Calculated properties

| Crystal | System | Method | TS distance between the N and Al atoms that become bonded [angstrom] | TS distance between the H and N atoms that become bonded [angstrom] | Transition-state interatomic distance of the N–H bond broken in the reaction [angstrom] | Lower bound on the imaginary vibrational wavenumber of the transition state [cm-1] |
|---|---|---|---|---|---|---|
| clean AlN(000-1)-(2×2) surface with Al adatoms | reaction NH3(g) → NH2* + H* (dissociative adsorption; NH2 goes to the Al adatom and H to the N rest atom) at an adatom and the nearest rest atom (bare Al and bare N), slab model with a 1.00 nm² lateral cell | r²SCAN+rVV10 | 1.96 | 1.46 | 1.30 | 1265 |